Computed values

Within r2SCAN, Y2ZrSi2 (space group P4/mbm) is found to have a bulk modulus B of 91 GPa. UReB4 (space group Pbam) was studied in r2SCAN, where its bulk modulus B equals 252 GPa. Within r2SCAN, thortveitite (Sc2Si2O7) (space group C2/m) is found to have a bulk modulus B of 173 GPa. BaLaPd2 (space group Pbcm) was studied in r2SCAN, where its bulk modulus B equals 45 GPa. Sc2SnO2 (space group I4/mmm) was studied in r2SCAN, where its bulk modulus B equals 80 GPa. RhTiVO6 (space group P2_1) was studied in r2SCAN, where its bulk modulus B equals 163 GPa. Within r2SCAN, Ni3Pt11 (space group P2/m) is found to have a bulk modulus B of 245 GPa. SrPt5Ge2 (space group Immm) was studied in r2SCAN, where its bulk modulus B equals 159 GPa.